Computed values

Compound & Symmetry & System & Method & Remark & Result \\
\hline
wurtzite AlN & P63mc & interstitial platinum & DFT-HSE06 & a lower state may be missing; a further charge may be stable; this method missed its lab check & highest stable defect charge state 4 e; lowest thermodynamically stable charge state -2 e \\
ligand redistribution SiCl4(g) + Si2H6(g) → SiHCl3(g) + SiH3SiH2Cl(g) & - & - & ωB97X-D3(BJ) & - & r_Si–H (new bond in product 1) 1.47 Å; MBO of the newly formed Si–H bond in product 1 0.94; Hirshfeld charge of Si in the first product 0.35 e; d(Si–Cl) of the new bond in the second product 2.06 Å; Mayer bond order of the new Si-Cl bond in the second product 1.11; Hirshfeld charge of the reaction-site Si atom in the second product 0.25 e \\
rocksalt GaN co-doped with 2.08% Be on the cation sublattice and 2.08% O on the anion sublattice & - & no applied stress, one SQS realization with cell contents Ga47BeN47O & r2SCAN+rVV10 & - & Ga effective coordination number 6.0; mean bond length around Ga 2.102 Å; Be effective coordination number 3.0; mean bond length around Be 1.726 Å; N effective coordination number 5.9; mean bond length around N 2.093 Å \\
Ge & P63/mmc & growth-type intrinsic stacking fault (I1) on (0001) & HSE06 on r2SCAN geometries & not checked against measurements & fault energy per unit area -39.8 mJ/m² \\